Calculated properties

amorphous Al2O3 layer between (001)-oriented TaN electrodes with an additional 4.8 oxygen atoms per square nanometre, Ta atom (bonded to 1 O at 2.02 Å and 5 N at 2.14 to 2.34 Å; bonded to the added O; 4.3 Å into the electrode from the electrode's outer plane) at interstitial O (3.3 Å into the electrode from the electrode's outer plane) in a stack; PBEsol ΔSCF on r2SCAN geometries (remark: atoms' shifts narrowly missed their lab check; one small model of the interface; the stack has a lower, rebuilt form; includes a wider rearrangement of the stack); change in the same atom's Ta 4f binding energy on introducing the defect 0.06 eV; Ta 4f initial-state shift referenced to the same atom without the defect 0.07 eV; final-state contribution to the Ta 4f core-level shift relative to the same atom without the defect -0.01 eV